{"compound": "La3Sb5O12", "space_group": "I-43m", "method": "r2SCAN", "shortest Sb–O bond length [angstrom]": 1.96, "shortest La–O bond length [angstrom]": 2.38}
{"compound": "V3Co4Ga", "space_group": "P4/mmm", "method": "r2SCAN", "remark": "metallic, and in good metals electrons carry most of the heat", "Pugh ratio (K/G)": 2.09, "longitudinal acoustic velocity [km s⁻¹]": 6.52, "speed of sound (transverse waves) [km s⁻¹]": 3.52, "mean acoustic wave velocity [km s⁻¹]": 3.93, "Debye temperature [K]": 513, "minimal lattice thermal conductivity (k_min) [W m⁻¹ K⁻¹]": 1.4}
{"compound": "La3YIn2", "space_group": "Pmc21", "method": "r2SCAN", "cell volume per atom [Å³ per atom]": 31.8}
{"compound": "La7GaCl12", "space_group": "R-3", "method": "r2SCAN+rVV10", "⟨q_Bader⟩(La) [e]": 1.61, "⟨q_Bader⟩(Ga) [e]": -1.94, "⟨q_Bader⟩(Cl) [e]": -0.78}
{"compound": "Ti4InSiC2", "space_group": "P-6m2", "method": "r2SCAN", "heat of formation [eV per atom]": -0.82}
{"compound": "La4CoAg2", "space_group": "C2/m", "method": "r2SCAN", "remark": "metallic, and in good metals electrons carry most of the heat", "Pugh ratio (K/G)": 3.04, "longitudinal acoustic velocity [km s⁻¹]": 2.69, "speed of sound (transverse waves) [km s⁻¹]": 1.29, "mean acoustic wave velocity [km s⁻¹]": 1.45, "Debye temperature [K]": 140, "minimal lattice thermal conductivity (k_min) [W m⁻¹ K⁻¹]": 0.31}
{"compound": "Fr4ZrSe4", "space_group": "I-42m", "method": "r2SCAN+rVV10 shifted to the HSE06 gap", "photon energy at which the direct absorption coefficient reaches 1 μm⁻¹ [eV]": 3.36, "calculated E_onset − Eg [eV]": 0.12, "photon energy at which the direct absorption coefficient reaches 10 μm⁻¹ [eV]": 3.74, "direct absorption coefficient at 589 nm [per μm]": 0.00, "ideal solar cell efficiency for a 0.5 μm thick absorber with direct absorption only [%]": 1.9}
{"compound": "Cs2LaCeS4", "space_group": "P-3m1", "method": "r2SCAN+rVV10", "Cs 5p electron count per atom (filled states)": 6.0, "mean energy of the filled cesium 5p states measured from the valence band edge [eV]": -9.58, "La 5d electron count per atom (filled states)": 1.7, "La 4f electron count per atom (filled states)": 0.2, "mean energy of the filled lanthanum 4f states measured from the valence band edge [eV]": -2.47, "Ce 5d electron count per atom (filled states)": 1.7}
{"compound": "SrMg2InGa", "space_group": "I4mm", "method": "r2SCAN", "ρλ along the worst axis [×10⁻¹⁶ Ω m²]": 17.9}
{"compound": "Sc2HfS4", "space_group": "Cmmm", "method": "r2SCAN", "density of states at the Fermi energy [per eV per atom]": 0.41}
{"compound": "Pd3Pt2Zn2", "space_group": "C2/m", "method": "r2SCAN", "heat of formation [eV per atom]": -0.37}
{"compound": "La6InSn", "space_group": "P4/mmm", "method": "r2SCAN", "400–700 nm absorption cross section per volume of a sphere in water in the small-particle limit [μm²/μm³]": 18, "700–1350 nm absorption cross section per volume of a sphere in water in the small-particle limit [μm²/μm³]": 3.9}
{"compound": "FrAuNpTe3", "space_group": "Cmcm", "method": "r2SCAN+rVV10", "mean energy of the filled tellurium 5s states measured from the valence band edge [eV]": -10.68, "Te 5p electron count per atom (filled states)": 4.5, "mean energy of the filled tellurium 5p states measured from the valence band edge [eV]": -2.05}
{"compound": "Si3CCl8", "space_group": "P-1", "method": "r2SCAN+rVV10", "conduction-band density-of-states effective mass [m_e]": 2.2, "300 K effective density of conduction-band states NC [per cm³]": 8.5e+19, "energy difference between the first and second conduction bands [eV]": 0.84, "hole effective mass [m_e]": 9.2, "mh* (DOS) [m_e]": 10, "effective density of states in the valence band at 300 K [per cm³]": 7.9e+20}
{"compound": "PrHI2", "space_group": "R3m", "method": "r2SCAN+rVV10", "heat of formation [eV per atom]": -1.44}
{"compound": "FePd2Te6", "space_group": "C2/m", "method": "r2SCAN+rVV10", "ωp [eV]": 3.21, "Fermi velocity vF (rms) [×10⁵ m/s]": 4.37, "product of resistivity and mean free path [×10⁻¹⁶ Ω m²]": 22.8, "lowest plasma frequency ωp [eV]": 2.93, "ħω_p (max) [eV]": 3.34, "resistivity × MFP along the best axis [×10⁻¹⁶ Ω m²]": 21.4}